Computed values

crystal  functional  remark  result
α-B₆O (101̄1) with a cubic MgPd (110) overlayer  r²SCAN+rVV10 with HSE06 band edges  this method failed a lab check: a barrier's change between two metals on one substrate  Schottky barrier Φn 1.46 eV; Schottky barrier Φp 1.34 eV
Mo contact to AlP (001)  r²SCAN  -  interfacial energy γ 1.51 J/m2
Cmc21 Cs2S3(110) on Fd-3m Ge(111)  r²SCAN+rVV10  -  separation work 0.634 J/m2; shortest distance across the interface 2.38 angstrom; interfacial dipole -2.07 eV
PtSeTe on InSe  HSE06 with r²SCAN's spin-orbit shift  -  theoretical Eg(InSe) 2.39 eV; theoretical Eg(PtSeTe) 1.13 eV